Simulation summary

## 4H-SiC (P63mc), Mg on Si's site next to a vacancy of C, in its lowest form at each charge
r2SCAN results
remark: not checked against measurements
minimum principal component of the elastic dipole tensor for q = 0 (positive = expansive): 5.1 eV
middle principal value of the elastic dipole tensor Pij at q = 0 (positive = expands the crystal): 5.9 eV
highest principal component of the elastic dipole tensor, P_max (charge state 0, positive for expansion of the host): 7.6 eV

## wurtzite GaN (P63mc), Fe on Ga's site next to a vacancy of N, in its lowest form at each charge
HSE06 results
remark: not checked against measurements
minimum principal component of the elastic dipole tensor for q = 0 (positive = expansive): -3.7 eV
middle principal value of the elastic dipole tensor Pij at q = 0 (positive = expands the crystal): -1.4 eV
highest principal component of the elastic dipole tensor, P_max (charge state 0, positive for expansion of the host): -1.1 eV

## monoclinic hafnia, Lu_Hf–Ta_Hf complex, energetically preferred configuration in each charge state
DD-r²SCAN results
remark: the supercell may bias an open shell's anisotropy; not checked against measurements
lowest principal elastic dipole moment at charge +1 and EF = Ev (positive sign: defect expands the lattice): 0.4 eV
middle eigenvalue of the elastic dipole tensor, charge state +1, EF at the valence band maximum (positive for lattice expansion): 2.1 eV
highest principal component of the elastic dipole tensor, P_max (charge state +1, Fermi level at the valence band maximum, positive for expansion of the host): 3.9 eV

## HfSiO4 (I41/amd), La on Hf's site next to Ti on Hf's site, in its lowest form at each charge
DD-r²SCAN results
remark: the supercell may bias an open shell's anisotropy; not checked against measurements
lowest principal elastic dipole moment at charge +1 and EF = Ev (positive sign: defect expands the lattice): 15.9 eV
middle eigenvalue of the elastic dipole tensor, charge state +1, EF at the valence band maximum (positive for lattice expansion): 17.5 eV
highest principal component of the elastic dipole tensor, P_max (charge state +1, Fermi level at the valence band maximum, positive for expansion of the host): 28.3 eV

## monoclinic ZrO2 (P21/c), C on O's site next to Ga on Zr's site, in its lowest form at each charge
r2SCAN results
remark: not checked against measurements
lowest principal elastic dipole moment at charge -3 and EF = Ev (positive sign: defect expands the lattice): 0.2 eV
middle eigenvalue of the elastic dipole tensor, charge state -3, EF at the valence band maximum (positive for lattice expansion): 9.3 eV
highest principal component of the elastic dipole tensor, P_max (charge state -3, Fermi level at the valence band maximum, positive for expansion of the host): 22.6 eV

## alpha-Al2O3 (R-3c), F on O's site next to Zr on Al's site, in its lowest form at each charge
r2SCAN results
remark: the supercell may bias an open shell's anisotropy; not checked against measurements
lowest principal elastic dipole moment at charge +1 and EF = Ev (positive sign: defect expands the lattice): 15.7 eV
middle eigenvalue of the elastic dipole tensor, charge state +1, EF at the valence band maximum (positive for lattice expansion): 18.6 eV
highest principal component of the elastic dipole tensor, P_max (charge state +1, Fermi level at the valence band maximum, positive for expansion of the host): 30.5 eV

## wurtzite aluminum nitride, Hf_Al–Si_Al complex, energetically preferred configuration in each charge state
HSE06 results
remark: not checked against measurements
lowest principal elastic dipole moment at charge -1 and EF = Ev (positive sign: defect expands the lattice): 8.0 eV
middle eigenvalue of the elastic dipole tensor, charge state -1, EF at the valence band maximum (positive for lattice expansion): 18.8 eV
highest principal component of the elastic dipole tensor, P_max (charge state -1, Fermi level at the valence band maximum, positive for expansion of the host): 22.4 eV

## diamond cubic silicon (Fd-3m, no. 227), S_Si–Zn_Si complex, energetically preferred configuration in each charge state
DD-r²SCAN results
lowest principal elastic dipole moment at charge +1 and EF = Ev (positive sign: defect expands the lattice): -4.1 eV
middle eigenvalue of the elastic dipole tensor, charge state +1, EF at the valence band maximum (positive for lattice expansion): 3.1 eV
highest principal component of the elastic dipole tensor, P_max (charge state +1, Fermi level at the valence band maximum, positive for expansion of the host): 3.4 eV